tetragonal SrNi4In2 (space group #140), (101) slab, 5.5 Å thick film | DFT-PBEsol | work function φ 3.49 eV
monoclinic CdZn4Se4Te (space group #8), neutral missing selenium atom (site 1 of 4), calculated in a cell of 30 atoms | DFT-HSE06 | calculated widest band gap in the vicinity of the Fermi level 0.493 eV | calculated electronic gap between occupied and empty levels 0.493 eV | total spin magnetic moment of the cell 0.000 μ_B | maximum site-projected spin moment 0.000 μ_B
trigonal Pd2BiTe3 (space group #164), arsenic incorporated on the bismuth sublattice, sublattice concentration 1/6 | DFT-HSE06 | energy of substitution 0.52 eV
hexagonal Bi2Ge3O9 (space group #176), silicon incorporated on the germanium sublattice, sublattice concentration 1/6 | DFT-HSE06 (remark: doubtful: it includes the strain energy of another functional's geometry) | energy of substitution -3.63 eV
dittmarite-type KH2CoPO5, neutral phosphorus-on-cobalt antisite defect, 40-atom supercell, referenced to the pure elements | DFT-PBEsol | formation energy E_f 0.41 eV
TaMoReS6, neutral missing sulfur atom (next to 1 Re and 2 Ta) in a sheet, calculated in a cell of 27 atoms | HSEsol | E_vac − E_VBM 6.04 eV
monoclinic Ba2N2F (space group #15), (010) slab, 8.2 Å thick film | r2SCAN+SOC | calculated band gap 0.31 eV
TiTaMo2 (space group P4mm), neutral Mo-on-Ti antisite, 32-atom cell | HISS | average DOS within approximately ±0.4 eV of the Fermi level 0.730 states/eV per atom